Task: estimate the DFT-PBEsol result for the (0001) surface of VPd3 [P63/mmc] (8.8 Å film).
Answer: workfunction 5.06 eV

Task: estimate the hybrid DFT (HSE06) result for a (110) slab of Al3PtCo2 (about 8 Å thick (on the ordered crystal's own axes)).
Answer: net magnetic moment μ 0.38 μB per atom

Task: estimate the DFT (r2SCAN) result for Zn substituting for Ge in hexagonal Mn3Ge [P63/mmc] (1 in 6).
Answer: mean density of states in a window of roughly ±0.4 eV centred on E_F 0.736 states/eV per atom, spin polarisation near the Fermi level -38.14 %, total magnetic moment per cell 63.34 μB and largest atomic spin magnetic moment 3.646 μB

Q: What does DFT (r2SCAN) give for neutral gallium on the chromium site in Al2GaCr [I4/mmm, tetragonal] (32-atom cell)?
A: The average outward movement of the atoms coordinating the defect site is 0.055 Å and the maximum host-atom displacement is 0.076 Å.

Task: estimate the HSE06+D3(BJ) result for the neutral tin vacancy (site 2 of 3) in Sn3HfS4Se4 [P3m1, trigonal] (36-atom cell).
Answer: calculated largest energy gap near the Fermi level 1.313 eV and calculated electronic gap between occupied and empty levels 1.313 eV

Task: estimate the DFT (LDA) result for Co4Rh3 [R3m, rhombohedral].
Answer: mean density of states in a window of roughly ±0.4 eV centred on E_F 1.457 states/eV per atom, spin polarisation near the Fermi level -23.07 % and largest atomic spin magnetic moment 1.689 μB

Task: estimate the DFT (r2SCAN) result for a neutral carbon interstitial in MnHf4 [I4/m, tetragonal] (25-atom cell, Hf-rich).
Answer: formation energy E_f -1.69 eV

Q: What does hybrid DFT (HSE06) give for Na substituting for Li (site 2 of 2) in Cs2Li3GaO4 [Ibam] (1 in 12)?
A: The calculated largest energy gap near the Fermi level is 5.379 eV and the calculated electronic gap between occupied and empty levels is 5.379 eV.

Task: estimate the DFT-PBEsol result for ZnPtRu2Cu [C2/c, monoclinic].
Answer: E_f 0.08 eV atom⁻¹

Q: What does SOGGA give for Cd substituting for Ga (site 1 of 3) in Ga3AlP2Sb2 [R3m] (1 in 12)?
A: The mean density of states in a window of roughly ±0.4 eV centred on E_F is 0.121 states/eV per atom.

Task: estimate the DFT (r2SCAN) result for nitrogen substituting for phosphorus in chalcopyrite-type BeSiP2 (1 in 32).
Answer: calculated largest energy gap near the Fermi level 1.411 eV and calculated electronic gap between occupied and empty levels 1.411 eV

Task: estimate the DFT (r2SCAN) result for the (10-10) surface of Bi2AuSb [R-3m, rhombohedral] (6.2 Å film).
Answer: surface formation energy 0.38 J/m2

Task: estimate the vdW-DF-C09 result for lanthanum substituting for zirconium (site 1 of 2) in Zr4Sr3BaO12 [Pm, monoclinic] (1 in 8) (remark: doubtful: the moment doesn't fit the electron count, so bands are partly filled on this k-mesh).
Answer: total magnetic moment per cell 0.804 μB and largest atomic spin magnetic moment 0.122 μB

Q: What does PBEsol+D3(BJ) give for silicon substituting for indium (site 2 of 2) in Al3In2BAs6 [Cm, monoclinic] (1 in 6) (remark: doubtful: it includes the strain energy of another functional's geometry)?
A: The substitution energy is 0.61 eV.

Q: What does DFT (r2SCAN) give for GaAlPAs [I-4m2, tetragonal] (remark: doubtful: the cell and its end members may not have kept one structure)?
A: The ΔH_mix relative to Al2PAs (P4/mmm) and Ga2PAs (P4/mmm) is 10.10 meV/atom.

Task: estimate the DFT (r2SCAN) result for Ni3Pd2PtMnFe [Pm, monoclinic].
Answer: crystallographic density D_x 10.99 g/cm3, average nearest-neighbor distance ⟨d_NN⟩ 2.579 Å, lattice parameter along the a axis 4.590 Å, lattice parameter b 2.696 Å, c-axis length 8.652 Å and conventional unit cell angle β 101.3 deg